Simulation summary

dissociation of adsorbed WOCl₄ into adsorbed WCl₄ and O on H-covered, Si-terminated tetragonal WSi₂(112) (7.2 H nm⁻²), in-plane cell area 1.24 nm² by harmonic transition-state theory on r2SCAN+rVV10//rev-vdW-DF2 (remark: the same calculation in rev-vdW-DF2 missed its lab check on clean surfaces' barriers; the layer rearranges into a higher form than its reference, and a lower one may exist; DFT didn't follow the whole path; may be too fast, as any rise to the separated fragments isn't counted) -> log10 k_f(200 °C) in s⁻¹ -0.6, log10 k_f(300 °C) in s⁻¹ 1.8, log10 k_f(400 °C) in s⁻¹ 3.5
gaseous CoCp(C2H4), name: (cyclopentadienyl)(ethylene)cobalt by G0W0@ωB97X-D3(BJ)//ωB97X-D3(BJ) (remark: not checked against measurements) -> IE of occupied level 19, numbered from the top with degenerate levels merged 14.7 eV, IE of occupied level 20, numbered from the top with degenerate levels merged 14.7 eV, IE of occupied level 21, numbered from the top with degenerate levels merged 16.0 eV, IE of occupied level 22, numbered from the top with degenerate levels merged 17.2 eV, IE of occupied level 23, numbered from the top with degenerate levels merged 17.7 eV, IE of occupied level 24, numbered from the top with degenerate levels merged 19.4 eV